Calculated properties

r²SCAN run on face-centered cubic Cu(111) coated with a thin melt-quenched TiN film, layer areal density 43 atoms/nm², average of 2 samples, 89 Å² in-plane cell (remark: a learned potential made the layer) finished: mean Cu–Ti bond distance across the interface between added atoms and substrate = 2.92 Å